Computed values

With DD-RSH-CAM, we obtain for C on W's site in 2H-WS2 in P63/mmc (remark: a charge may not be stable; a further charge may be stable) a lower limit of the stable charge states of -2 e.
Calculations on a Ru interstitial defect (Ru(i)) in rhombohedral TiBaO3 with DD-RSH-CAM (remark: a lower state may be missing; a further charge may be stable; this method missed its lab check) yield a lower limit of the stable charge states of 0.00 e.
Calculations on interstitial Zn in Al4Sb3As in P-43m (an ordered alloy) with HSE06 hybrid DFT (remark: a further charge may be stable; a lower state may be missing; this method missed its lab check) yield a lower limit of the stable charge states of 0.00 e.
Calculations on a Sn-for-P substitution (Sn(P)) in ordered In0.5Al0.5P in P-4m2 with DD-RSH-CAM (remark: this method missed its lab check) yield a lower limit of the stable charge states of -1 e.
Calculations on a Co-for-Zn substitution (Co(Zn)) in ordered Mg0.5Zn0.5O in Pmc21 (alloy with an ordered atomic arrangement) with DD-RSH-CAM (remark: a further charge may be stable; this method missed its lab check) yield a lower limit of the stable charge states of 0.00 e.
Calculations on a P-for-Ga substitution (P(Ga)) in ordered Ga0.5Al0.5Sb in P-4m2 (alloy with an ordered atomic arrangement) with r2SCAN+rVV10 with HSE06 band edges yield a lower limit of the stable charge states of 0.00 e.
With DD-RSH-CAM, we obtain for an As-for-O substitution (As(O)) in ordered Hf0.5Zr0.5O2 in P-1 (ordered alloy, Wyckoff position 2i with 1 Hf, 2 Zr and 1 O neighbors at an average distance of 2.20 Å) (remark: the carriers may be the host's own; a charge may not be stable; a further charge may be stable; this method missed its lab check) a lower limit of the stable charge states of -3 e.
With HSE06 hybrid DFT, we obtain for a Fe interstitial defect (Fe(i)) in Ta3N5 in Cmcm (remark: a lower state may be missing; a further charge may be stable; this method missed its lab check) a lower limit of the stable charge states of 0.00 e.
Calculations on a Cr-for-Al substitution (Cr(Al)) in luzonite Ga0.75Al0.25As (alloy with an ordered atomic arrangement) with DD-RSH-CAM (remark: this method missed its lab check) yield a lower limit of the stable charge states of -1 e.
Calculations on a S-for-N substitution (S(N)) in Si2CN4 in Aea2 (8b site, CN = 1 (C), d_avg = 1.21 Å) with HSE06 hybrid DFT (remark: the carriers may be the host's own; a charge may not be stable; this method missed its lab check) yield a lower limit of the stable charge states of -2 e.
Calculations on a Pt-for-Ta substitution (Pt(Ta)) in ferroelectric TaLiO3 in R3c with DD-RSH-CAM (remark: a further charge may be stable) yield a lower limit of the stable charge states of -3 e.
Calculations on As on C's site in B4C in Cm (on the 2a site with 6 B neighbours at a mean 1.74 Å) with DD-RSH-CAM (remark: a charge may not be stable; a further charge may be stable; this method missed its lab check) yield a lower limit of the stable charge states of -3 e.
Calculations on Nb on Zn's site in zinc-blende ZnSe in F-43m with HSE06 hybrid DFT yield a lower limit of the stable charge states of 0.00 e.
Calculations on a Pb-for-Ge substitution (Pb(Ge)) in cristobalite-like GeSe2 in I-42d with DD-RSH-CAM (remark: a further charge may be stable) yield a lower limit of the stable charge states of -2 e.
Calculations on a Cd-for-Y substitution (Cd(Y)) in yttrium aluminum garnet (Al5Y3O12) with r2SCAN with HSE06 band edges (remark: a further charge may be stable; this method missed its lab check) yield a lower limit of the stable charge states of -1 e.
Calculations on a Cl interstitial defect (Cl(i)) in Al7BN8 in Cm (alloy with an ordered atomic arrangement) with DD-RSH-CAM (remark: a lower state may be missing; the carriers may be the host's own; a charge may not be stable; a further charge may be stable; this method missed its lab check) yield a lower limit of the stable charge states of -3 e.
Calculations on Ba on Zn's site in zinc-blende ZnS in F-43m with HSE06 hybrid DFT yield a lower limit of the stable charge states of 0.00 e.
With HSE06 hybrid DFT, we obtain for a Re-for-Ca substitution (Re(Ca)) in fluorite CaF2 (remark: a charge may not be stable; a further charge may be stable) a lower limit of the stable charge states of -4 e.
With r2SCAN with HSE06 band edges, we obtain for a Ta-for-Si substitution (Ta(Si)) in hafnon (HfSiO4) (remark: a further charge may be stable; the carriers may be the host's own; a charge may not be stable; this method missed its lab check) a lower limit of the stable charge states of -5 e.
Calculations on a Fe interstitial defect (Fe(i)) in Dy2O3 in Ia-3 with HSE06 hybrid DFT (remark: a lower state may be missing; a charge may not be stable; this method missed its lab check) yield a lower limit of the stable charge states of -1 e.